PET-OMAD-S+D3(BJ) (machine-learned potential) run on calcium vanadium oxide CaV2O6 (space group C2/c, no. 15), (001) slab, 11.1-Å-thick slab finished: surface energy per unit area = 0.73 J/m²
r2SCAN meta-GGA run on strontium plutonium oxide SrPuO4 (space group R-3m, no. 166), (11-20) slab, 3.9-Å-thick slab (remark: doubtful: it includes the strain energy of another functional's geometry) finished: surface energy per unit area = 0.55 J/m²
HSE06 hybrid DFT run on BeZn2Te3 (space group Imm2), (100) surface, 8.4 Å film finished: surface energy per unit area = 0.29 J/m²
MS-PBEl run on neodymium nickel phosphide NdNi2P2 (space group I4/mmm, no. 139), (100) slab, 3.9-Å-thick slab finished: surface energy per unit area = 1.34 J/m²
HSE06 hybrid DFT run on HNiOCl (space group R3m), (010) surface, 4.9 Å film (remark: doubtful: it includes the strain energy of another functional's geometry) finished: surface energy per unit area = 0.45 J/m²
BLYP run on copper manganese selenide Cu4MnSe4 (space group I-42m, no. 121), (001) slab, 22.2-Å-thick slab (remark: doubtful: it includes the strain energy of another functional's geometry) finished: surface energy per unit area = 0.36 J/m²
GGA-PBEsol run on orthorhombic NiGe(010) slab, 3.4-Å-thick slab finished: surface energy per unit area = 1.50 J/m²
HSE06 hybrid DFT run on calcium manganese ruthenium silicide CaMnRuSi2 (space group I-4m2, no. 119), (100) slab, 6.0-Å-thick slab (remark: doubtful: it includes the strain energy of another functional's geometry) finished: surface energy per unit area = 1.62 J/m²